Computed values

With DFT-PBEsol, we obtain for the (010) surface of CoAs2 (P21/c) (11.6 Å film) an electron affinity (EA) of 4.9 eV. With DFT-PBE, we obtain for ordered Hf₀.₂₅Zr₀.₂₅Ti₀.₅O₂(100) surface (Imm2) (10.1 Å film) an electron affinity (EA) of 5.4 eV. Calculations on ordered Mg₀.₅Cd₀.₅S₀.₅Se₀.₅(11-20) surface (P3m1) (6.2 Å film) with DFT-r2SCAN yield an electron affinity (EA) of 3.4 eV. Calculations on ordered Ga₀.₂₅Al₀.₇₅P₀.₅Sb₀.₅(11-20) surface (R3m) (8.3 Å film) with DFT-PBE yield an electron affinity (EA) of 4.1 eV. With DFT-r2SCAN, we obtain for a sheet of SnGeS4 (I41/a) (1 layer) an electron affinity (EA) of 4.3 eV. In experiments on CdTe (F-43m), the electron affinity is 4.2 eV. With HSE06@PBE, we obtain for hexagonal cadmium telluride(10-10) surface (16.2 Å film) an electron affinity (EA) of 4.0 eV. Calculations on a sheet of Sb4Se3Te3 (Cm) (2 layers) with HSE06@PBE (remark: doubtful) yield an electron affinity (EA) of 4.6 eV. With PBE0@PBE, we obtain for a 2D form of AsI₆Sb (R3) (1 layer) an electron affinity (EA) of 3.4 eV. With PBE+D3, we obtain for the (11-20) surface of magnesium germanium nitride (MgGeN₂) (P3m1) (6.4 Å film) an electron affinity (EA) of 3.8 eV. With DFT-PBEsol, we obtain for C₆LiNa₅(010) surface (Imm2) (6.1 Å film) an electron affinity (EA) of 1.2 eV. Calculations on the (100) surface of YZnAsO (P4/nmm) (4.0 Å film) with DFT (LDA) yield an electron affinity (EA) of 3.2 eV. Calculations on a sheet of MgIn2Se4 (R-3m) (2 layers) with HSEsol yield an electron affinity (EA) of 4.7 eV. As measured, HfO2 (phase not stated) has an electron affinity of 2.5 eV. Calculations on o-hafnia(100) surface (Pca2₁) (10.4 Å film) with DFT-PBE yield an electron affinity (EA) of 3.0 eV. With HSE06@PBE, we obtain for HfO₄Sn(010) surface (P2₁/c) (9.6 Å film) an electron affinity (EA) of 5.0 eV. Calculations on Bi₃SbSe₃Te₃(010) surface (Cm) (8.5 Å film) with SCAN yield an electron affinity (EA) of 4.2 eV. Calculations on AlN₃ScY(11-20) surface (P3m1) (9.5 Å film) with DFT (LDA) yield an electron affinity (EA) of 2.6 eV. Calculations on ordered In₀.₄Ga₀.₆Sb(100) surface (Imm2) (4.4 Å film) with DFT-r2SCAN yield an electron affinity (EA) of 3.8 eV. Calculations on Be₂Cd₃S₄Te(100) surface (I-4m2) (5.8 Å film) with r2SCAN+D3(BJ) yield an electron affinity (EA) of 4.0 eV. Calculations on a sheet of CdI2-type MgI2 (P-3m1) (3 layers) with r2SCAN+D3(BJ) yield an electron affinity (EA) of 2.5 eV. Calculations on the (110) surface of CuBS2 (I-42d) (7.1 Å film) with DFT-PBE yield an electron affinity (EA) of 3.9 eV. Experimentally, TiO2 (anatase, I41/amd) has an electron affinity of 4.2 eV. With DFT-HSE06, we obtain for the (110) surface of anatase (titanium dioxide) (9.3 Å film) an electron affinity (EA) of 3.9 eV. Calculations on the (11-20) surface of WMoN2 (P3m1) (5.8 Å film) with DFT-PBE yield an electron affinity (EA) of 4.0 eV. With HSE06@PBE, we obtain for ordered In₀.₄Ga₀.₂Al₀.₄P(010) surface (Cm) (8.0 Å film) an electron affinity (EA) of 3.8 eV. Calculations on CdHg₃Te₆Zn₂(010) surface (Cm) (13.4 Å film) with DFT-PBEsol yield an electron affinity (EA) of 4.2 eV. With DFT-HSE06, we obtain for a 2D form of 2H-gallium(II) sulfide (4 layers) an electron affinity (EA) of 3.7 eV. Calculations on ordered Mg₀.₅Zn₀.₅O(10-10) surface (R-3m) (3.5 Å film) with HSE06@PBE yield an electron affinity (EA) of 3.7 eV. Calculations on C₂GePb₃(11-20) surface (P3m1) (6.0 Å film) with DFT (LDA) yield an electron affinity (EA) of 3.8 eV. When ZrO2 (phase not stated) is measured, the electron affinity is 2.4 eV. With vdW-DF-cx, we obtain for the (010) surface of monoclinic ZrO2 (P21/c) (10.5 Å film) an electron affinity (EA) of 1.2 eV. Calculations on C₃Ge₂Sn(010) surface (Imm2) (15.0 Å film, hydrogen-capped) with DFT-PBEsol yield an electron affinity (EA) of 2.7 eV. With DFT-HSE06, we obtain for a 2D form of lead(II) iodide (PbI₂) an electron affinity (EA) of 3.4 eV. With HSE06@PBE, we obtain for BaCa₂Sb₂(11-20) surface (P-3m1) (5.1 Å film) an electron affinity (EA) of 2.1 eV. In experiments on SiC (4H, P63mc), the electron affinity is 3.2 eV. With DFT (LDA), we obtain for a 2D form of silicon carbide (SiC) (P-6m2) (2 layers) (remark: doubtful) an electron affinity (EA) of 3.0 eV.